Calculated properties

* ordered SrHf<sub>0.5</sub>Zr<sub>0.5</sub>S<sub>3</sub> in P2<sub>1</sub>/c: r²SCAN shear modulus 41 GPa, Young's modulus 105 GPa